Simulation summary

At the PBE0 level, monoclinic Bi1 Ge1 Rb1 S4 [P2₁/c, monoclinic] shows a calculated least direct gap of 3.71 eV.

According to B3LYP, tetragonal Mg3 N4 Si1 Sr1 [I4₁/a, tetragonal] (geometry: r2SCAN) has a calculated least direct gap of 4.67 eV.

According to G0W0@PBE, In1 P1 (structure relaxed with r2SCAN+rVV10) has a calculated least direct gap of 1.21 eV. Experimentally, it has a band gap of 1.34 eV (298 K).

According to LC-ωPBE, rock-salt BaS (structure relaxed with r2SCAN+rVV10) has a calculated least direct gap of 8.14 eV. Measurements on it find a smallest direct gap of 3.94 eV (NaCl structure, 2 K, at X).